Computed values

Crystal & System & Method & Remark & Result \\
\hline
amorphous oxide with a metal composition of In:Ga:Zn = 1:1:4 & O atom (bonded to 1 Ga and 3 Zn; 3.91 Å from the defect) at interstitial H (charge +1; as a hydroxyl; nearest metals Zn at 2.3 Å, Ga at 2.4 Å, Zn at 2.5 Å, Ga at 2.6 Å and Zn at 3.1 Å) & DFT (r2SCAN) & such values missed their lab check; a learned potential made the glass; includes a lasting rearrangement of the glass & ¹⁷O quadrupole coupling C_Q (eQV_zz/h) 2.86 MHz; η$_Q$ 0.24 \\
single Y atom on free-standing ML 1T-HfSe$_2$ with a top-bottom Se vacancy pair at the shortest possible separation & where it lands, in a periodic sheet of 46 atoms & r2SCAN+rVV10 & the spin state depends on the k-mesh & highest occupied level relative to vacuum on the atom side -4.29 eV; energy of the lowest unoccupied state referenced to the atom-side vacuum level -4.15 eV \\
β-Si$_3$N$_4$(0001) functionalized with NH$_2$ at 6.0/nm² and NH at 6.0/nm² & gain peak (mostly the antisymmetric N-H stretch of weakly hydrogen-bonded NH2 bonded to Si) in the infrared difference spectrum (after less before, reacting groups only, field normal to the surface, 20 cm-1 line width) of the step N-H* + SiPh(OMe)3 → N-SiPh(OMe)2* + MeOH, 1.5 nm² cell & r2SCAN+rVV10 & such values missed their lab check in r2SCAN+rVV10; the product may have lower forms & harmonic frequency 3586 cm-1 \\
bilayer of α-In2Se3-type Al2Se3 (fourfold side down) with its upper layer shifted 1/6 of the cell's long diagonal from AbBcA AcCbA stacking & sites lettered from the bottom, anions in capitals, AbBcA BaAcB is at 1/3 & r2SCAN+rVV10 & not checked against measurements; rough, as the gap is nearly or fully closed & ΔE vs. AbBcA BaAcB stacking 39.67 meV per unit cell; spacing of the atomic planes bounding the van der Waals gap 3.655 angstrom; potential step (top vacuum minus bottom vacuum) -3807.6 mV \\